We ran DFT (r2SCAN) on Ca3Ga3Pt2 [Cmcm] and found that its resistivity times mean free path along worst axis is 70.8 ×10⁻¹⁶ Ω m².
When α-zirconium(II) iodide is calculated with r2SCAN+rVV10, the bulk modulus is 27 GPa.
We ran DFT (r2SCAN) on Ba2GaH7O7 [C2/c] and found that its nearest neighbours (O–H) is 0.96 Å, its nearest neighbours (Ga–O) is 1.93 Å and its nearest neighbours (Ba–O) is 2.65 Å.
We ran r2SCAN+rVV10 on BaGeS3 [P2_1/c] and found that its mean Bader basin volume (Ba) is 28.1 Å³, its mean Bader basin volume (Ge) is 12.5 Å³ and its mean Bader basin volume (S) is 30.2 Å³.
We ran DFT (r2SCAN) on CaMgPdGa2 [Imm2] and found that its nearest neighbours (Pd–Ga) is 2.47 Å, its nearest neighbours (Mg–Pd) is 2.59 Å and its nearest neighbours (Ca–Ga) is 3.22 Å.
We ran r2SCAN+rVV10 on BaLaTe4 [C2/m] and found that its elastic constant (C11) is 46.8 GPa, its elastic constant (C12) is 20.1 GPa, its elastic constant (C13) is 28.1 GPa, its elastic constant (C22) is 111 GPa, its elastic constant (C23) is 22.4 GPa and its elastic constant (C33) is 50.8 GPa.
When Cu2CdGeSe3S [Cm] is calculated with DFT (r2SCAN), the mean Bader basin volume (Cu) is 15.0 Å³, the mean Bader basin volume (Cd) is 21.0 Å³, the mean Bader basin volume (Ge) is 15.9 Å³, the mean Bader basin volume (Se) is 28.6 Å³ and the mean Bader basin volume (S) is 24.9 Å³.
We ran DFT (r2SCAN) on CaGaPt2Si [P4/nmm] (remark: metallic, and in good metals electrons carry most of the heat) and found that its bulk over shear modulus is 6.83, its longitudinal sound speed is 3.93 km/s, its transverse sound speed is 1.38 km/s, its mean sound speed is 1.56 km/s, its Debye temperature is 178 K and its minimum lattice thermal conductivity is 0.54 W/(m K).